We ran r2SCAN on tetragonal ordered K$_{0.25}$Na$_{0.75}$H in I4/mmm, no. 139 and found that its splitting of the top two valence bands is 0.24 eV. When trigonal Cr$_{3}$TeBr$_{7}$ in P3m1, no. 156 is calculated with r2SCAN+U+rVV10 shifted to the HSE06 gap, the refractive index perpendicular to the c axis at 589 nm is 2.73 and the n (E ∥ c, λ = 589 nm) is 2.53. When FeIrPt6 in I4/mmm is calculated with r2SCAN (remark: metallic, and in good metals electrons carry most of the heat), the bulk-to-shear modulus ratio is 2.53, the longitudinal elastic wave velocity (v$_{l}$) is 4.55 km s⁻¹, the sound velocity v$_{T}$ (shear mode) is 2.31 km s⁻¹, the average sound velocity is 2.59 km s⁻¹, the T$_{D}$ is 314 K and the minimal lattice thermal conductivity (k$_{min}$) is 0.85 W/m-K. We ran r2SCAN on Mo4Co2C in Fd-3m and found that its molybdenum 4d density of states at the Fermi energy per eV per molybdenum atom is 0.58, its cobalt 3d density of states at the Fermi energy per eV per cobalt atom is 0.46 and its carbon 2p density of states at the Fermi energy per eV per carbon atom is 0.087. We ran r2SCAN on cubic HfCo$_{4}$Pd in F-43m, no. 216 and found that its zz component of the Hf electric-field-gradient tensor in its principal axis system is 0.00 ×10²¹ V/m², its zz component of the Co electric-field-gradient tensor in its principal axis system is -3.80 ×10²¹ V/m², its Co-site field-gradient asymmetry parameter is 0.00, its unsigned quadrupole coupling constant (QCC) of Co is 38.6 MHz, its highest ν$_{NQR}$(Co) is 8.27 MHz and its zz component of the Pd electric-field-gradient tensor in its principal axis system is 0.00 ×10²¹ V/m². We ran r2SCAN on hexagonal Pd$_{3}$Au$_{3}$Al$_{2}$ in P-62m, no. 189 and found that its σ$_{abs}$/V for a small spherical nanoparticle in water at λ = 400–700 nm is 25 μm²/μm³ and its σ$_{abs}$/V for a small spherical nanoparticle in water at λ = 700–1350 nm is 4.8 μm²/μm³. We ran r2SCAN on orthorhombic CaPt$_{2}$Al in Pmmn, no. 59 and found that its free-carrier plasma frequency is 4.73 eV, its root-mean-square Fermi velocity is 7.70 ×10⁵ m/s, its product of electrical resistivity ρ and carrier mean free path λ is 17.8 ×10⁻¹⁶ Ω m², its lowest plasma frequency ω$_{p}$ is 2.40 eV, its ħω_p (max) is 5.73 eV and its product of resistivity and electron mean free path along the most favourable axis is 12.2 ×10⁻¹⁶ Ω m². When tetragonal MoPt$_{6}$Ga in P4/mmm, no. 123 is calculated with r2SCAN, the σ$_{abs}$/V for a small spherical nanoparticle in water at λ = 400–700 nm is 8.1 μm²/μm³ and the σ$_{abs}$/V for a small spherical nanoparticle in water at λ = 700–1350 nm is 3.0 μm²/μm³.